We ran r2SCAN+U ΔSCF on La2Si3O9 in P63/m and found that its Stokes shift ΔS for Ce³⁺ ions is 0.80 eV.
We ran r2SCAN+U ΔSCF on Y2Be2SiO7 in P21 (site: Y1) and found that its Stokes shift ΔS for Ce³⁺ ions is 0.37 eV.
We ran r2SCAN+U ΔSCF on YAl3Se6 in P-31c and found that its Stokes shift ΔS for Ce³⁺ ions is 0.13 eV.
When SrCa3Lu8O16 in Pmn21 (site: Ca1) is calculated with r2SCAN+U ΔSCF, the Stokes shift ΔS for Ce³⁺ ions is 0.30 eV.
When SrGd3YSi3O13 in P63 is calculated with r2SCAN+U ΔSCF, the Stokes shift ΔS for Ce³⁺ ions is 0.48 eV.